Calculations on Coᵢ diffusion in c-silicon (path: the lowest for long-range travel, charge +1) with DFT-HSE06 (remark: the same calculation in r2SCAN missed its lab check) yield a migration volume ΔVm = ∂Em/∂P of 4.2 Å³, a strain derivative of the migration barrier for biaxial strain in the (001) plane (tensile positive), minimum over orientations of -39 meV/%, a maximum ∂Em/∂ε_biax over orientations, (001) plane, tensile strain positive of -28 meV/%, a (∂Em/∂ε)_min over orientations, uniaxial stress along [110], tension positive of -24 meV/% and an upper limit over orientations of the slope of hopping barrier versus tensile strain, uniaxial loading along [110] of -13 meV/%. With B2GP-PLYP-D3(BJ)//ωB97X-D3(BJ), we obtain for the gas-phase ion-pair formation e⁻ + GaF3(NCMe) → GaF2(NCMe)⁺ + F⁻ + e⁻ (NCMe: acetonitrile) (remark: not checked against measurements) a thermodynamic threshold (T = 0 K) of 9.02 eV. With r2SCAN+rVV10, we obtain for MeSO3H adsorbed on amorphous SiO2 with 4.1 F per nm² (coverage 0.69 per nm², intact) (remark: one small patch, and a learned potential made the glass; the surface is metastable, as it has a lower form) a closest H···O hydrogen-bonding contact from adsorbate O-H to the acceptor O of 1.84 angstrom, a largest adsorption-induced change in O-H bond length of 0.014 angstrom and a largest adsorption-induced change in S-O bond length of -0.012 angstrom. With scalar-relativistic CCSD(T), we obtain for a pair of neutral Cs and Au atoms in vacuum (zero of energy at infinitely separated atoms, lowest electronic state obtained) (remark: not checked against measurements) an interatomic potential energy U(r) at r = 1.1 Å of 229.8 eV, an interatomic potential energy U(r) at r = 1.2 Å of 147.3 eV, an interatomic potential energy U(r) at r = 1.3 Å of 95.38 eV, an interatomic potential energy U(r) at r = 1.4 Å of 62.20 eV, an interatomic potential energy U(r) at r = 1.5 Å of 40.64 eV and an interatomic potential energy U(r) at r = 1.6 Å of 26.43 eV. With ωB97M-V/C-PCM//B3LYP-D4, we obtain for aqueous Si–Si hydrolysis of the silicon model cluster Si(OH)F₂–SiH₃ (associative pathway in pure water, 3 extra explicit H2O) (remark: this method missed its lab check) a G(reactant complex) − G(separated reactants) at 25 °C of 16.2 kJ/mol, a first transition-state Gibbs energy referenced to infinitely separated reactants (silicon–oxygen bond formation and 2 hydrogen transfers, 25 °C) of 68.5 kJ/mol, a relative Gibbs energy of the intermediate adduct (25 °C, separated reactants taken as zero) of 43.0 kJ/mol, a ΔG‡ of TS2 for Si–Si scission with 3 H transfers at 25 °C, measured from the separated reactants of 104.7 kJ/mol and a ΔG of the product complex vs. separated reactants (25 °C) of -103.8 kJ/mol. With LAK on r2SCAN geometries, we obtain for an In atom (bonded to 5 O at 2.06 to 2.27 Å) in amorphous InGaZnO4 (cooled at 270 K/ps) (defect-free, quenched sample 5) (remark: such values missed their lab check, which had only other elements; a learned potential made the glass) a ¹¹⁵In quadrupolar coupling constant C_Q of -102 MHz. Calculations on a free-standing brookite TiO₂(210) slab with 2 cation layers (pristine surface, indexed using lattice parameters 9.2, 5.4 and 5.1 Å) with r2SCAN+rVV10 (remark: not checked against measurements) yield a surface formation energy (mean of both faces) of 0.99 J/m^2 and an absolute vacuum-level difference between the two surfaces of 0.00 eV. With B2GP-PLYP-D3(BJ)//ωB97X-D3(BJ), we obtain for gaseous YH(OMe)2 (name: hydridodimethoxoyttrium) (remark: not checked against measurements) a vertical ionization energy of 8.76 eV, an adiabatic ionization energy (rearranged cation) of 7.26 eV, an EA_v of 0.25 eV, an adiabatic electron affinity EA_ad of 0.52 eV and a vertical detachment energy of the anion of 0.68 eV.